Computed values

compound & theory & remark & harmonic free energy of adsorption at 10 Pa (200 °C) [eV] & harmonic free energy of adsorption at 10 Pa (300 °C) [eV] & harmonic free energy of adsorption at 10 Pa (400 °C) [eV] \\
\hline
AlH2(CH3) adsorbed on Al/Ru-terminated RuAl(110) & RPBE//rev-vdW-DF2 & the same calculation in rev-vdW-DF2 missed its lab check on binding energies; a bond is so stretched that an adsorbate may be little more than its pieces & -2.15 & -1.91 & -1.67 \\
AlH2(N(CH3)2) adsorbed on Al/Cu-terminated θ-CuAl2(101) & rev-vdW-DF2 & this method missed its lab check on binding energies & -0.62 & -0.34 & -0.07 \\
Al(CH$_{3}$)F$_{2}$ on the Al-terminated (110) surface of D0₂₃ ZrAl$_{3}$ & rev-vdW-DF2 & this method missed its lab check on binding energies & -0.65 & -0.38 & -0.12 \\